Calculated properties

## wurtzite gallium nitride, scandium replacing gallium adjacent to zinc replacing gallium, charge -1, atom: Sc with 4 N at 2.03 to 2.07 Å, part of the defect
HSE06 ΔSCF on r2SCAN geometries results
remark: such values missed their lab check, which had only other elements
core-level Sc 2p binding-energy shift (relative to Sc on Ga's site at charge 0): -0.55 eV